Simulation summary

Sr2SbCl (I41/amd) by r2SCAN => bulk modulus K 28 GPa
KGe2N3 (Cmc21, no. 36) by r2SCAN => bulk modulus K 157 GPa
ScAsTe (Pnma, no. 62) by r2SCAN => bulk modulus K 74 GPa
MgHf2N3 (Immm, no. 71) by r2SCAN => bulk modulus K 237 GPa
Ag2HgGeSeS3 (Cm, no. 8) by r2SCAN+rVV10 => bulk modulus K 49 GPa
AuTh4Se3 (I4/mmm, no. 139) by r2SCAN+rVV10 => bulk modulus K 105 GPa
TiNb4C4 (I4/m, no. 87) by r2SCAN => bulk modulus K 233 GPa
sodium ozonide (Imm2, no. 44) by r2SCAN+U => bulk modulus K 30 GPa
Mn3ZnC (Pm-3m, no. 221) by r2SCAN => bulk modulus K 121 GPa
CrMn4Co10Ga5 (R-3m, no. 166) by r2SCAN => bulk modulus K 189 GPa
FeRu8 (I4/mmm, no. 139) by r2SCAN => bulk modulus K 295 GPa
Zr2As3Se (P4mm, no. 99) by r2SCAN => bulk modulus K 116 GPa
InSb3Te6 (P21/m, no. 11) by r2SCAN+rVV10 => bulk modulus K 24 GPa
La2ThB2N4 (Immm, no. 71) by r2SCAN => bulk modulus K 159 GPa
Zr3S4 (Cmmm, no. 65) by r2SCAN => bulk modulus K 103 GPa
Pb6S5 (C2/m, no. 12) by r2SCAN+rVV10 => bulk modulus K 48 GPa